{"compound": "bare Cu(111)", "system": "surface Cu atom (bonded to 9 Cu, and to O of the adsorbate; 0.1 Å above the adsorbate-free surface's top heavy atom) beside intact adsorbed acetic acid, coverage 1.14 per nm²", "method": "r²SCAN on r²SCAN+rVV10 geometries", "ground-state Bader charge of Cu [e]": 0.18, "Bader atomic charge q(Cu) in the core-hole final state, hole charge counted [e]": 0.68}